{"compound": "Ba₂SiSe₄", "space_group": "P2₁/m, monoclinic", "system": "point defect Ge(Si), 1 in 4", "method": "r²SCAN", "substitution energy [eV]": 0.80}
{"compound": "CdZn₅SeTe₅", "space_group": "P3m1, trigonal", "system": "point defect P(Se), 1 in 4", "method": "r²SCAN", "substitution energy [eV]": 1.99}
{"compound": "ordered Hf₀.₅Ti₀.₅Se₂", "space_group": "P2/m, monoclinic", "system": "point defect Sb(Ti), 1 in 4", "method": "r²SCAN", "remark": "doubtful: it includes the strain energy of another functional's geometry", "substitution energy [eV]": 3.61}
{"compound": "Hf3Co3Ga", "space_group": "Cmcm", "system": "Sn substituting for Ga, 1 in 6", "method": "r²SCAN", "substitution energy [eV]": 0.81}
{"compound": "Mg₂ZnO₃", "space_group": "P4/mmm, tetragonal", "system": "point defect Cd(Zn), 1 in 8", "method": "r²SCAN", "substitution energy [eV]": 1.54}
{"compound": "Co₂Zr₃Si₄", "space_group": "C2/m, monoclinic", "system": "point defect Sc(Zr) (13-fold site), 1 in 9", "method": "PBEsol", "substitution energy [eV]": 0.04}
{"compound": "Ta₃MoS₆Se₂", "space_group": "Imm2, orthorhombic", "system": "point defect Bi(Ta) (next to 4 S and 2 Se), 1 in 6", "method": "HSE06+D3(BJ)", "substitution energy [eV]": 5.52}
{"compound": "WMo₃Se₆Te₂", "space_group": "Pmm2, orthorhombic", "system": "point defect Sb(Te), 1 in 4", "method": "OFR2", "remark": "doubtful: it includes the strain energy of another functional's geometry", "substitution energy [eV]": 1.30}
{"compound": "Bi2Ti4O11", "space_group": "P-1", "system": "Se substituting for O (site 5 of 6), 1 in 22", "method": "MACE-MPA-0+D3(BJ) (machine-learned potential)", "substitution energy [eV]": 5.31}
{"compound": "MgAg₂SnSe₄", "space_group": "I4̄, tetragonal", "system": "point defect Hg(Ag) (site 2 of 2), 1 in 8", "method": "HSE06", "remark": "doubtful: it includes the strain energy of another functional's geometry", "substitution energy [eV]": 0.92}
{"compound": "dimagnesium silicate", "space_group": "Cmc2₁, orthorhombic", "system": "point defect Cd(Mg) (4-fold site), 1 in 20", "method": "HSE06", "remark": "doubtful: two programs disagree under PBEsol", "substitution energy [eV]": 4.12}
{"compound": "Pt₅Ni₃Si₈", "space_group": "Pm, monoclinic", "system": "point defect Ru(Ni) (site 1 of 3), 1 in 6", "method": "vdW-DF-C09", "remark": "doubtful: it includes the strain energy of another functional's geometry", "substitution energy [eV]": -0.35}
{"compound": "α-tungsten diphosphide", "system": "point defect Y(W), 1 in 12", "method": "r²SCAN", "substitution energy [eV]": 0.11}
{"compound": "Pd₅InGe", "space_group": "P4/mmm, tetragonal", "system": "point defect Zn(Pd) (12-fold site), 1 in 20", "method": "r²SCAN-L", "remark": "doubtful: it includes the strain energy of another functional's geometry", "substitution energy [eV]": -0.11}
{"compound": "ordered Mg₀.₆₂₅Zn₀.₃₇₅O", "space_group": "P2/m, monoclinic", "system": "point defect Ga(Mg) (site 3 of 3), 1 in 10", "method": "PBEsol", "substitution energy [eV]": 3.87}
{"compound": "Ga2AlBAs4", "space_group": "Cm", "system": "S substituting for As (site 1 of 4), 1 in 36", "method": "PET-OMAD-S (machine-learned potential)", "substitution energy [eV]": -0.81}